First-principles data

transition-state theory on rev-vdW-DF2//r²SCAN+rVV10 gives the reaction [C6H5N]H* + HfCl4 → [C6H5N]HfCl3* + HCl at a full inhibitor layer of aniline (bound by aniline → C6H6N* + ½ H2; 3.4 per nm²) on bare WC(0001), ending in W (0.88 nm² cell, gas at 10 Pa) (remark: not checked against measurements; from a constrained structure, not a true saddle; the layer has a lower form; the products lie above the transition state; with estimated vibrations) a decadic logarithm of the rate coefficient in s⁻¹ for reaction out of the adsorbed state at 250 °C of 1.5.